DFT results

When Ac5AsP4 (space group P63/mmc) is calculated with r²SCAN+rVV10, the ρ$_{calc}$ is 7.00 g cm⁻³, the formation energy with respect to competing phases is 40 meV/atom and the cohesive energy is 5.36 eV atom⁻¹.